Al1 In1 S2 Se1 (No. 36) / r²SCAN+rVV10 and r²SCAN / effective e_33 along the optimum direction 0.26 C m⁻² / maximum longitudinal piezoelectric coefficient d_33* 3.7 pC/N / maximum piezoelectric strain constant in shear 8.6 pC/N / abs(d_h) 0.6 pC/N / max. longitudinal piezo voltage constant g 49.6 mV m/N / maximum thickness-mode electromechanical coupling coefficient k_t² 0.5 %
Cu2ZnSnS4 (I-42m) / r²SCAN / effective e_33 along the optimum direction 0.20 C m⁻² / maximum longitudinal piezoelectric coefficient d_33* 2.3 pC/N / maximum piezoelectric strain constant in shear 4.8 pC/N / abs(d_h) 0.0 pC/N / max. longitudinal piezo voltage constant g 21.1 mV m/N / maximum thickness-mode electromechanical coupling coefficient k_t² 0.3 %
Ti2RuPdSb2 (I-42d) / r²SCAN / effective e_33 along the optimum direction 1.21 C m⁻² / maximum longitudinal piezoelectric coefficient d_33* 9.8 pC/N / maximum piezoelectric strain constant in shear 19.5 pC/N / abs(d_h) 0.0 pC/N / max. longitudinal piezo voltage constant g 35.7 mV m/N / maximum thickness-mode electromechanical coupling coefficient k_t² 2.4 %
ZnAl10O16 (R3m) / r²SCAN / effective e_33 along the optimum direction 0.19 C m⁻² / maximum longitudinal piezoelectric coefficient d_33* 0.6 pC/N / maximum piezoelectric strain constant in shear 1.2 pC/N / abs(d_h) 0.1 pC/N / max. longitudinal piezo voltage constant g 8.4 mV m/N / maximum thickness-mode electromechanical coupling coefficient k_t² 0.1 %
Ni1 O6 Ta1 Ti1 (No. 102) / r²SCAN+U and HSE06 / effective e_33 along the optimum direction 0.13 C m⁻² / maximum longitudinal piezoelectric coefficient d_33* 0.6 pC/N / maximum piezoelectric strain constant in shear 1.4 pC/N / abs(d_h) 0.2 pC/N / max. longitudinal piezo voltage constant g 1.9 mV m/N / maximum thickness-mode electromechanical coupling coefficient k_t² 0.0 %
GeO2N (Pm) / r²SCAN+rVV10 and r²SCAN / effective e_33 along the optimum direction 0.40 C m⁻² / maximum longitudinal piezoelectric coefficient d_33* 14.3 pC/N / maximum piezoelectric strain constant in shear 22.8 pC/N / abs(d_h) 2.4 pC/N / max. longitudinal piezo voltage constant g 291 mV m/N / maximum thickness-mode electromechanical coupling coefficient k_t² 9.4 %
K1 Sb1 Zn1 (No. 187) / r²SCAN+rVV10 and r²SCAN / effective e_33 along the optimum direction 0.17 C m⁻² / maximum longitudinal piezoelectric coefficient d_33* 2.6 pC/N / maximum piezoelectric strain constant in shear 5.3 pC/N / abs(d_h) 0.0 pC/N / max. longitudinal piezo voltage constant g 19.5 mV m/N / maximum thickness-mode electromechanical coupling coefficient k_t² 0.2 %
As1 Hg1 P1 (No. 160) / r²SCAN+rVV10 and r²SCAN / effective e_33 along the optimum direction 0.22 C m⁻² / maximum longitudinal piezoelectric coefficient d_33* 15.6 pC/N / abs(d_h) 5.9 pC/N / max. longitudinal piezo voltage constant g 133 mV m/N / maximum thickness-mode electromechanical coupling coefficient k_t² 1.7 % / maximum e_31,f of a clamped film 0.17 C m⁻²